Calculated properties

## Si(111):H (one H per top Si atom) after 5.2 nm⁻² of the H is displaced by Br, removal of one surface atom as SiBr2(g), 1.15 nm² supercell
rev-vdW-DF2//r2SCAN+rVV10 results
remark: not checked against measurements; an upper bound
E_removal (easiest site found, any ligands from the surface): 5.32 eV

## initially bare Al(110), after adsorbing 8.9 F per nm², removal of one surface atom as AlF(g), 0.90 nm² cell
r2SCAN+rVV10 results
remark: not checked against measurements; a rebuilt layer, which a real surface needn't reach; an upper bound
E_removal (easiest site found, any ligands from the surface): 2.99 eV

## initially bare Cu(110), after adsorbing 5.6 Br per nm², removal of one surface atom as CuBr(g), 0.72 nm² cell
r2SCAN+rVV10 results
remark: not checked against measurements; an upper bound
E_removal (easiest site found, any ligands from the surface): 4.45 eV

## clean Ru(10-10) surface after uptake of 8.7 O atoms/nm², removal of one surface atom as RuO3(g), 0.92 nm² supercell
RPBE//r2SCAN+rVV10 results
remark: not checked against measurements; an upper bound; r2SCAN+rVV10's magnetism here may be an artefact
E_removal (easiest site found, any ligands from the surface): 5.79 eV